At the r²SCAN+rVV10 shifted to the HSE06 gap level, KTlCuBr4 in P2_1/m shows a refractive index at 589 nm at 8° to the c axis of 2.03, a refractive index at 589 nm nearly parallel to a* of 2.30 and a refractive index at 589 nm in a direction 4° from the b axis of 4.87.
At the r²SCAN+U+rVV10 shifted to the HSE06 gap level, Fe2PoBr8 in C2/m shows a RI at 589 nm (along b) of 2.41, a refractive index at 589 nm for light polarized at 11° to a of 2.56 and a refractive index at 589 nm at 10° to the c axis of 2.69.
According to r²SCAN shifted to the HSE06 gap, strontium pyroarsenate (Sr2As2O7) in C2/m has a refractive index at 589 nm at 11° to the c axis of 1.66, a RI at 589 nm (along b) of 1.68 and a refractive index at 589 nm for light polarized at 22° to a of 1.68.
According to r²SCAN shifted to the HSE06 gap, CaMgSnF6 in P312 has a refractive index perpendicular to the c axis at 589 nm of 1.62 and a refractive index at 589 nm for light polarized along c of 1.60.
At the r²SCAN shifted to the HSE06 gap level, Li2Sr8B20O36(B2O5)(OH)2 in P-1 shows a refractive index at 589 nm in a direction 3° from the b axis of 1.61, a refractive index at 589 nm nearly parallel to a* of 1.65 and a refractive index at 589 nm approximately along c* of 1.66.
According to r²SCAN+rVV10 shifted to the HSE06 gap, C24H20CdN10O6 in P-1 has a refractive index at 589 nm for light polarized at 38° to a of 1.54, a refractive index at 589 nm at 14° to the c axis of 1.84 and a refractive index at 589 nm for light polarized at 52° to a of 2.74.
According to r²SCAN+U shifted to the HSE06 gap, Sr4CoSbO8 in Cmmm has a na(589 nm) of 1.93, a RI at 589 nm (along b) of 2.10 and a refractive index at 589 nm for light polarized along c of 1.93.
According to r²SCAN+U+rVV10 shifted to the HSE06 gap, CsMnICl2 in R-3m has a refractive index perpendicular to the c axis at 589 nm of 1.88 and a refractive index at 589 nm for light polarized along c of 1.87.